4H-SiC (P63mc), As on Si's site next to vanadium (V, which isn't a vacancy) on Si's site, 4H polytype, charge +1, spin 1/2, on the hexagonal site of Si and the quasi-cubic site of Si, about Cs symmetry, nucleus: As with 4 C at 1.91 to 1.93 Å, part of the defect, 3.17 Å from the atom with the most spin; DFT-HSE06 (remark: the isotropic part lacks core polarization; in a test radical the isotropic part was over 25% off the all-electron value); ⁷⁵As A-tensor principal value closest to zero 115 MHz; intermediate-magnitude principal value of the ⁷⁵As hyperfine tensor 116 MHz; principal HFCC A(⁷⁵As), greatest in magnitude 136 MHz
wurtzite Al₀.₈₆B₀.₁₄N(0001) film sandwiched between Ta-terminated TaN(111) electrodes under short-circuit conditions, t = 8 cation layers, cation-ordered alloy (minority species in zigzag chains), TaN (B1) strained to lattice-match the film, monodomain state; PBEsol on r2SCAN+rVV10 geometries (remark: the same calculation in r2SCAN+rVV10 missed its lab check; an interface reacted; includes any change in the interface's bonding); change in electron barrier height on polarisation reversal (pointing away from the electrode minus towards it) -0.09 eV
cleavage of the Si–O bond by aqueous OH⁻ in the Si(OSiH₃)(OH)₂-OSiH₃ cluster model of SiO₂, 1 additional explicit water molecule(s), etchant 1 mol/L, associative pathway; PBE0-D3(BJ)/SMD//B3LYP-D4 (remark: this method missed its lab check; the change with temperature is unreliable; with so few waters the barrier may be far off); decadic logarithm of the Eyring–Polanyi rate per bond in s⁻¹ at 80 °C with etchant at 1 mol dm⁻³ 4.2
amorphous In-Ga-Zn-O (In:Ga:Zn = 3:1:1), In atom (bonded to 5 O; to 6 O without the defect; 2.94 Å from the defect) at an O vacancy holding two H (charge +2; as one H on metal and a hydroxyl; the missing O was bonded to 2 In and 1 Ga; nearest metals Ga at 1.7 Å, In at 2.3 Å, In at 2.9 Å, In at 3.3 Å and Zn at 3.4 Å); DFT-r2SCAN (remark: such values missed their lab check, which had only other elements; a learned potential made the glass; includes a lasting rearrangement of the glass; the sign means little, as η is near 1); C_Q (e²qQ/h) of ¹¹⁵In 184 MHz; asymmetry parameter of the nuclear quadrupole interaction 0.93